Calculated properties

Formula  Case  Method  Remark  Result
reaction Al(CH3CH(CH2)CH3)3* → Al(CH3CH(CH2)CH3)2* + CH3CH(CH2)CH3* on Al/Sc-terminated Al3Sc(111) precovered with 2.0 Me-amd per nm²  2.03 nm² cell, Me-amd: N,N'-dimethylacetamidinate  harmonic transition-state theory on optB88-vdW//rev-vdW-DF2  the same calculation in rev-vdW-DF2 missed its lab check on clean surfaces' barriers; the layer rearranges into a higher form than its reference, and a lower one may exist; may be too fast, as any rise to the separated fragments isn't counted  log10 of the rate constant of the forward reaction in s⁻¹ at 200 °C 6.8; log10 of the rate constant of the forward reaction in s⁻¹ at 300 °C 7.7; log10 of the rate constant of the forward reaction in s⁻¹ at 400 °C 8.3; base-10 logarithm of the reaction probability per incident gas molecule at 300 °C, if not blocked by the layer -3.3
SiBr2I2* → SiBrI2* + Br* on the Si-terminated Mo5Si3(110) surface  -  harmonic transition-state theory on r²SCAN+rVV10//rev-vdW-DF2  the same calculation in rev-vdW-DF2 missed its lab check on barriers; a much lower path may exist; DFT didn't follow the whole path  log10 of the rate constant of the forward reaction in s⁻¹ at 200 °C -5.5; log10 of the rate constant of the forward reaction in s⁻¹ at 300 °C -2.3; log10 of the rate constant of the forward reaction in s⁻¹ at 400 °C 0.0; log10 of the reverse rate coefficient in s⁻¹ per surface site at 300 °C, for unit coverages of the reacting species -5.4; log₁₀ of the surface reaction probability per collision from the gas phase at 300 °C -0.1
Zn(C2H5)2(ads) → Zn(C2H5)(ads) + C2H5(ads) on Zn-covered Rh(111), initial Zn coverage 15.9 atoms nm⁻²  lateral cell area: 1.01 nm²  harmonic transition-state theory on optB88-vdW//rev-vdW-DF2  the same calculation in rev-vdW-DF2 missed its lab check on clean surfaces' barriers; may be too fast, as any rise to the separated fragments isn't counted  log10 of the rate constant of the forward reaction in s⁻¹ at 200 °C 9.6; log10 of the rate constant of the forward reaction in s⁻¹ at 300 °C 10.0; log10 of the rate constant of the forward reaction in s⁻¹ at 400 °C 10.3; log₁₀ of the surface reaction probability per collision from the gas phase at 300 °C -1.4
the reaction Ru(C2H5)Cp(CO)2* + H* → RuCp(CO)2* + C2H6* on Ru(10-11)  -  harmonic transition-state theory on r²SCAN+rVV10//rev-vdW-DF2  the same calculation in rev-vdW-DF2 missed its lab check on barriers; the barrier may be far too high, as the path may not begin at the reactant's lowest pose  log10 of the forward rate constant in site⁻¹ s⁻¹ at 200 °C and unit coverages -7.0; log10 of the forward rate constant in site⁻¹ s⁻¹ at 300 °C and unit coverages -3.4; log10 of the forward rate constant in site⁻¹ s⁻¹ at 400 °C and unit coverages -0.8; log10 of the reverse rate coefficient in s⁻¹ per surface site at 300 °C, for unit coverages of the reacting species -11.1
the reaction cyclo[C(CH2O)CHCHCHCH]* → cyclo[C(CH2)CHCHCHCH]* + O* on Pt(111)  -  harmonic transition-state theory on optB88-vdW//rev-vdW-DF2  the same calculation in rev-vdW-DF2 missed its lab check on barriers  log10 of the rate constant of the forward reaction in s⁻¹ at 200 °C 4.9; log10 of the rate constant of the forward reaction in s⁻¹ at 300 °C 6.4; log10 of the rate constant of the forward reaction in s⁻¹ at 400 °C 7.5; log10 of the reverse rate coefficient in s⁻¹ per surface site at 300 °C, for unit coverages of the reacting species 2.1
the reaction Me-amd* + CH3CH2OH* → HMe-amd* + CH3CH2O* on Co(0001)  HMe-amd: N,N'-dimethylacetamidine, Me-amd: N,N'-dimethylacetamidinate  harmonic transition-state theory on rev-vdW-DF2  this method missed its lab check on barriers  log10 of the forward rate constant in site⁻¹ s⁻¹ at 200 °C and unit coverages 11.5; log10 of the forward rate constant in site⁻¹ s⁻¹ at 300 °C and unit coverages 11.5; log10 of the forward rate constant in site⁻¹ s⁻¹ at 400 °C and unit coverages 11.5; log10 of the reverse rate coefficient in s⁻¹ per surface site at 300 °C, for unit coverages of the reacting species 9.6
the reaction CHC* → C2* + H* on Al/Ru-terminated RuAl(110)  -  harmonic transition-state theory on rev-vdW-DF2  this method missed its lab check on barriers  log10 of the rate constant of the forward reaction in s⁻¹ at 200 °C 2.0; log10 of the rate constant of the forward reaction in s⁻¹ at 300 °C 4.0; log10 of the rate constant of the forward reaction in s⁻¹ at 400 °C 5.5; log10 of the reverse rate coefficient in s⁻¹ per surface site at 300 °C, for unit coverages of the reacting species 5.7
Ta(CH3O)4(NH2)* → Ta(CH3OH)(CH3O)3(NH)* on the N-terminated ε-TaN(10-11) surface  -  harmonic transition-state theory on optB88-vdW//rev-vdW-DF2  the same calculation in rev-vdW-DF2 missed its lab check on barriers; a bond is so stretched that an adsorbate may be little more than its pieces  log10 of the rate constant of the forward reaction in s⁻¹ at 200 °C -0.1; log10 of the rate constant of the forward reaction in s⁻¹ at 300 °C 2.1; log10 of the rate constant of the forward reaction in s⁻¹ at 400 °C 3.6
chd* → cyclo[CH2CHCHCHCHCH]* + H* on the (111) facet of Ir precovered with 2.9 PF3 per square nanometre  1.03 nm² cell, chd: 1,3-cyclohexadiene  harmonic transition-state theory on r²SCAN+rVV10//rev-vdW-DF2  the same calculation in rev-vdW-DF2 missed its lab check on clean surfaces' barriers; may be too fast, as any rise to the separated fragments isn't counted  log10 of the rate constant of the forward reaction in s⁻¹ at 200 °C 8.2; log10 of the rate constant of the forward reaction in s⁻¹ at 300 °C 9.0; log10 of the rate constant of the forward reaction in s⁻¹ at 400 °C 9.7
reaction Ti(HN(CH3)2)(N(CH3)2)2CpN* → Ti(N(CH3)2)2CpN* + HN(CH3)2* on N/Ti-terminated TiN(100)  -  harmonic transition-state theory on r²SCAN+rVV10//rev-vdW-DF2  the same calculation in rev-vdW-DF2 missed its lab check on barriers; only an estimate, as no saddle converged  log10 of the rate constant of the forward reaction in s⁻¹ at 200 °C 9.4; log10 of the rate constant of the forward reaction in s⁻¹ at 300 °C 9.9; log10 of the rate constant of the forward reaction in s⁻¹ at 400 °C 10.3; log10 of the reverse rate coefficient in s⁻¹ per surface site at 300 °C, for unit coverages of the reacting species -0.8
elementary step SiH4* → H* + SiH3* on an Si-terminated MnP-type RhSi(011) slab (lattice setting b < a < c) carrying 15.2 preadsorbed Si per nm²  lateral cell area: 1.58 nm²  harmonic transition-state theory on r²SCAN+rVV10//rev-vdW-DF2  the same calculation in rev-vdW-DF2 missed its lab check on clean surfaces' barriers  log10 of the rate constant of the forward reaction in s⁻¹ at 200 °C 5.0; log10 of the rate constant of the forward reaction in s⁻¹ at 300 °C 6.0; log10 of the rate constant of the forward reaction in s⁻¹ at 400 °C 6.7; log10 of the reverse rate coefficient in s⁻¹ per surface site at 300 °C, for unit coverages of the reacting species -2.5; log₁₀ of the surface reaction probability per collision from the gas phase at 300 °C -5.5
decomposition of SiH2I2* to SiHI2* + H* over silicon-terminated Mo3Si(110) with preadsorbed iodine (5.9 atoms/nm²)  lateral cell area: 1.35 nm²  harmonic transition-state theory on r²SCAN+rVV10//rev-vdW-DF2  the same calculation in rev-vdW-DF2 missed its lab check on clean surfaces' barriers; the layer rearranges into a higher form than its reference, and a lower one may exist  log10 of the rate constant of the forward reaction in s⁻¹ at 200 °C 0.4; log10 of the rate constant of the forward reaction in s⁻¹ at 300 °C 2.4; log10 of the rate constant of the forward reaction in s⁻¹ at 400 °C 3.9; log10 of the reverse rate coefficient in s⁻¹ per surface site at 300 °C, for unit coverages of the reacting species 9.6
surface reaction SiCl2CH3* → CH3* + SiCl2* on C54 TiSi2(131) (Si/Ti termination, a < b < c setting)  -  harmonic transition-state theory on rev-vdW-DF2  this method missed its lab check on barriers  log10 of the rate constant of the forward reaction in s⁻¹ at 200 °C -5.5; log10 of the rate constant of the forward reaction in s⁻¹ at 300 °C -2.3; log10 of the rate constant of the forward reaction in s⁻¹ at 400 °C -0.1; log10 of the reverse rate coefficient in s⁻¹ per surface site at 300 °C, for unit coverages of the reacting species -2.3
reaction Al(CH3)* → Al* + CH3* on Al-terminated γ-TiAl(110) precovered with 11.0 C per nm²  lateral cell area: 1.37 nm²  harmonic transition-state theory on optB88-vdW//rev-vdW-DF2  the same calculation in rev-vdW-DF2 missed its lab check on clean surfaces' barriers; the surface itself rearranges; the layer rearranges into a lower form than its reference; the layer has a lower arrangement that the search missed; the saddle has no imaginary mode on a rigid slab; counts from the reactant's rearranged layer; may include a further rebuilding of the surface; may be too fast, as any rise to the separated fragments isn't counted  log10 of the rate constant of the forward reaction in s⁻¹ at 200 °C 0.7; log10 of the rate constant of the forward reaction in s⁻¹ at 300 °C 2.6; log10 of the rate constant of the forward reaction in s⁻¹ at 400 °C 4.0
reaction Hf(NH)I3* + H* → Hf(NH)I2* + HI* on the Hf/N-terminated HfN(100) surface  -  harmonic transition-state theory on r²SCAN+rVV10//rev-vdW-DF2  the same calculation in rev-vdW-DF2 missed its lab check on barriers; freeing the products takes more than this barrier; a reactant or product has no intact minimum  log10 of the forward rate constant in site⁻¹ s⁻¹ at 200 °C and unit coverages -21.6; log10 of the forward rate constant in site⁻¹ s⁻¹ at 300 °C and unit coverages -15.5; log10 of the forward rate constant in site⁻¹ s⁻¹ at 400 °C and unit coverages -11.2
the reaction CCCHCC* → CCHCC* + C* on Al/Cu-terminated θ-CuAl2(101)  -  harmonic transition-state theory on rev-vdW-DF2  this method missed its lab check on barriers; the saddle has no imaginary mode on a rigid slab; the barrier may be too low, as DFT didn't follow the whole path  log10 of the rate constant of the forward reaction in s⁻¹ at 200 °C -5.2; log10 of the rate constant of the forward reaction in s⁻¹ at 300 °C -2.1; log10 of the rate constant of the forward reaction in s⁻¹ at 400 °C 0.2
the reaction Al(N(CH3)2)2(EtCp)* → Al(N(CH3)2)2* + (EtCp)* on Al-terminated NiAl(100)  -  harmonic transition-state theory on rev-vdW-DF2  this method missed its lab check on barriers; an adsorbate's ring lies on the surface, and has nearly left its metal; the barrier may be far too high, as the path may not begin at the reactant's lowest pose; an earlier saddle may be higher; no saddle was found on the path  log10 of the rate constant of the forward reaction in s⁻¹ at 200 °C 10.5; log10 of the rate constant of the forward reaction in s⁻¹ at 300 °C 11.6; log10 of the rate constant of the forward reaction in s⁻¹ at 400 °C 12.4
the reaction Al(CH3)3Br* → Al(CH3)3* + Br* on Al-terminated D023-ZrAl3(110)  -  harmonic transition-state theory on r²SCAN+rVV10//rev-vdW-DF2  the same calculation in rev-vdW-DF2 missed its lab check on barriers; only an estimate, as no saddle converged  log10 of the rate constant of the forward reaction in s⁻¹ at 200 °C 11.0; log10 of the rate constant of the forward reaction in s⁻¹ at 300 °C 11.2; log10 of the rate constant of the forward reaction in s⁻¹ at 400 °C 11.3; log10 of the reverse rate coefficient in s⁻¹ per surface site at 300 °C, for unit coverages of the reacting species 5.2
reaction Co(acac)2* → Co(CH3C(O)CHC(CH2)O)(acac)* + H* on Co/Si-terminated CoSi(100) precovered with 5.1 CH3 per nm²  1.56 nm² cell, acac: acetylacetonate  harmonic transition-state theory on rev-vdW-DF2  this method missed its lab check on clean surfaces' barriers; may be too fast, as any rise to the separated fragments isn't counted  log10 of the rate constant of the forward reaction in s⁻¹ at 200 °C 1.5; log10 of the rate constant of the forward reaction in s⁻¹ at 300 °C 3.0; log10 of the rate constant of the forward reaction in s⁻¹ at 400 °C 4.1
cyclo[CH(SiH2)CHCHCHCH]* + * → cyclo[CH(SiH)CHCHCHCH]* + H* on Ti5Si3(0001) (Si/Ti-terminated)  -  harmonic transition-state theory on RPBE//rev-vdW-DF2  the program warned about an electronic state; the barrier may be too low, as DFT didn't follow the whole path  log10 of the rate constant of the forward reaction in s⁻¹ at 200 °C 7.1; log10 of the rate constant of the forward reaction in s⁻¹ at 300 °C 8.2; log10 of the rate constant of the forward reaction in s⁻¹ at 400 °C 9.1; log10 of the reverse rate coefficient in s⁻¹ per surface site at 300 °C, for unit coverages of the reacting species 6.4
dissociation of adsorbed N2H4 into adsorbed NH2NH and H on CH2CHCHCH2-precovered Mo(110) (1.8 CH2CHCHCH2 per nm²)  lateral cell area: 1.12 nm²  harmonic transition-state theory on rev-vdW-DF2  this method missed its lab check on clean surfaces' barriers; the layer has a lower arrangement that the search missed  log10 of the rate constant of the forward reaction in s⁻¹ at 200 °C 9.9; log10 of the rate constant of the forward reaction in s⁻¹ at 300 °C 10.5; log10 of the rate constant of the forward reaction in s⁻¹ at 400 °C 10.9; log10 of the reverse rate coefficient in s⁻¹ per surface site at 300 °C, for unit coverages of the reacting species -2.1
the reaction SiH3Cl* → SiH3* + Cl* on Si-terminated tetragonal MoSi2(112) precovered with 16.9 F per nm²  1.24 nm² cell  harmonic transition-state theory on optB88-vdW//rev-vdW-DF2  the same calculation in rev-vdW-DF2 missed its lab check on clean surfaces' barriers; the surface itself rearranges; the layer has a lower arrangement that the search missed; may include a further rebuilding of the surface  log10 of the rate constant of the forward reaction in s⁻¹ at 200 °C -19.2; log10 of the rate constant of the forward reaction in s⁻¹ at 300 °C -13.9; log10 of the rate constant of the forward reaction in s⁻¹ at 400 °C -10.2
CH2C(CH)CH2* → CH2C(C)CH2* + H* on the Al-terminated Ni2Al3(10-11) surface  -  harmonic transition-state theory on rev-vdW-DF2  this method missed its lab check on barriers  log10 of the rate constant of the forward reaction in s⁻¹ at 200 °C -3.1; log10 of the rate constant of the forward reaction in s⁻¹ at 300 °C -0.2; log10 of the rate constant of the forward reaction in s⁻¹ at 400 °C 1.9; log10 of the reverse rate coefficient in s⁻¹ per surface site at 300 °C, for unit coverages of the reacting species 0.0
cleavage of a bond to Cl in SiClN(C(CH3)(NCH3))(CH3)* forming SiN(C(CH3)(NCH3))(CH3)* and Cl* on CoSi2(110) terminated by a mixed Co/Si layer  -  harmonic transition-state theory on optB88-vdW//rev-vdW-DF2  the same calculation in rev-vdW-DF2 missed its lab check on barriers; the saddle is mainly another motion than the bond's breaking  log10 of the rate constant of the forward reaction in s⁻¹ at 200 °C 2.8; log10 of the rate constant of the forward reaction in s⁻¹ at 300 °C 4.5; log10 of the rate constant of the forward reaction in s⁻¹ at 400 °C 5.7; log10 of the reverse rate coefficient in s⁻¹ per surface site at 300 °C, for unit coverages of the reacting species 2.6
AlH2(dmap)* dissociation to AlH2* + dmap* on Ni(111)  dmap: 1-dimethylamino-2-propoxide  harmonic transition-state theory on r²SCAN+rVV10//rev-vdW-DF2  the same calculation in rev-vdW-DF2 missed its lab check on barriers; only an estimate, as no saddle converged; a reactant or product has no intact minimum; further bonds break past the saddle  log10 of the rate constant of the forward reaction in s⁻¹ at 200 °C -5.0; log10 of the rate constant of the forward reaction in s⁻¹ at 300 °C -1.9; log10 of the rate constant of the forward reaction in s⁻¹ at 400 °C 0.3; log₁₀ of the surface reaction probability per collision from the gas phase at 300 °C 0.0
reaction Ti(CH3)CpCl2* → TiCpCl2* + CH3* on Al-terminated Al3Ti(110)  -  harmonic transition-state theory on rev-vdW-DF2  this method missed its lab check on barriers  log10 of the rate constant of the forward reaction in s⁻¹ at 200 °C 6.9; log10 of the rate constant of the forward reaction in s⁻¹ at 300 °C 8.2; log10 of the reverse rate coefficient in s⁻¹ per surface site at 300 °C, for unit coverages of the reacting species 1.6
reaction SiH3N(CH3)2* → N(CH3)2* + SiH3* on Ni-terminated δ-Ni2Si(100) (axes b < a < c) precovered with 2.9 PF3 per nm²  lateral cell area: 1.05 nm²  harmonic transition-state theory on r²SCAN+rVV10//rev-vdW-DF2  the same calculation in rev-vdW-DF2 missed its lab check on clean surfaces' barriers; the layer rearranges into a higher form than its reference, and a lower one may exist; an adsorbed state may be short-lived; it may split as it lands; may be too fast, as any rise to the separated fragments isn't counted  log10 of the rate constant of the forward reaction in s⁻¹ at 200 °C 4.6; log10 of the rate constant of the forward reaction in s⁻¹ at 300 °C 6.1; log10 of the rate constant of the forward reaction in s⁻¹ at 400 °C 7.1
dissociation of adsorbed SiBrCl to adsorbed SiCl and Br on Sc/Si-terminated ScSi(010) (unit cell with c < a < b)  -  harmonic transition-state theory on r²SCAN+rVV10//rev-vdW-DF2  the same calculation in rev-vdW-DF2 missed its lab check on barriers; the saddle is mainly another motion than the bond's breaking  log10 of the rate constant of the forward reaction in s⁻¹ at 200 °C 12.2; log10 of the rate constant of the forward reaction in s⁻¹ at 300 °C 12.2; log10 of the rate constant of the forward reaction in s⁻¹ at 400 °C 12.2
the reaction Ni(CH2CHCH2)2* → Ni(CH2CHCH2)(CH2CHCH)* + H* on Si-terminated NiSi2(111) precovered with 15.6 Ni per nm²  1.15 nm² cell  harmonic transition-state theory on rev-vdW-DF2  this method missed its lab check on clean surfaces' barriers; an adsorbed state may be short-lived; the barrier may be too low, as DFT didn't follow the whole path; may be too fast, as any rise to the separated fragments isn't counted  log10 of the rate constant of the forward reaction in s⁻¹ at 200 °C 8.6; log10 of the rate constant of the forward reaction in s⁻¹ at 300 °C 9.3; log10 of the rate constant of the forward reaction in s⁻¹ at 400 °C 9.9
reaction Hf(MeCp)* → Hf* + (MeCp)* on Si-terminated HfSi(210) (axes b < c < a)  -  harmonic transition-state theory on RPBE//rev-vdW-DF2  a much lower path may exist  log10 of the rate constant of the forward reaction in s⁻¹ at 200 °C -10.4; log10 of the rate constant of the forward reaction in s⁻¹ at 300 °C -6.3; log10 of the rate constant of the forward reaction in s⁻¹ at 400 °C -3.5; log10 of the reverse rate coefficient in s⁻¹ per surface site at 300 °C, for unit coverages of the reacting species 9.7
the reaction RuF5* → RuF4* + F* on Ru/Si-terminated CsCl-type RuSi(110) precovered with 10.3 H per nm²  0.97 nm² cell  harmonic transition-state theory on r²SCAN+rVV10//rev-vdW-DF2  the same calculation in rev-vdW-DF2 missed its lab check on clean surfaces' barriers; the layer rearranges into a higher form than its reference, and a lower one may exist; it may split as it lands; the barrier may be far too high, as the path may not begin at the reactant's lowest pose; the barrier may be far too high, as the top wasn't joined to the reactant; no saddle, as the path falls straight to the products; may be too fast, as any rise to the separated fragments isn't counted  log10 of the rate constant of the forward reaction in s⁻¹ at 200 °C 6.3; log10 of the rate constant of the forward reaction in s⁻¹ at 300 °C 7.1; log10 of the rate constant of the forward reaction in s⁻¹ at 400 °C 7.8
SiH4* → SiH3* + H* step on NiSi(111) with Ni/Si termination and a dmap precoverage of 1.9 nm⁻²  1.54 nm² cell, dmap: 1-dimethylamino-2-propoxide  harmonic transition-state theory on optB88-vdW//rev-vdW-DF2  the same calculation in rev-vdW-DF2 missed its lab check on clean surfaces' barriers; an adsorbed state may be short-lived; the layer has a lower arrangement that the search missed  log10 of the rate constant of the forward reaction in s⁻¹ at 200 °C 7.8; log10 of the rate constant of the forward reaction in s⁻¹ at 300 °C 8.6; log10 of the rate constant of the forward reaction in s⁻¹ at 400 °C 9.2